Ni at the Σ3 (111)[1-10] symmetric tilt grain boundary in bcc W, interstitially segregated, 2.87 solute atoms per square nanometre / r2SCAN meta-GGA / minimum Ni-W distance 2.30 angstrom / net Bader charge of the Ni solute atom -0.70 e / expansion normal to the boundary relative to the clean boundary 0.28 angstrom